Calculated properties

At the GGA-PBEsol level, wurtzite BAs in P63mc shows a calculated band-gap energy of 1.02 eV. Measurements on BAs (zincblende, F-43m) find a band gap of 1.82 eV.
At the DD-PBE0 level, cubic magnesium telluride in #216 shows a calculated band-gap energy of 3.61 eV. Experiment gives it a band gap of 3.4 eV (zincblende, direct, low temperature).
At the GGA-PBEsol level, trigonal La3LuO6 in #156 (+3.6% strain applied along the [0001] axis) shows a calculated band-gap energy of 3.73 eV.
At the HSE level, Pd3Ag in Pm-3m shows a calculated band-gap energy of 0.00 eV.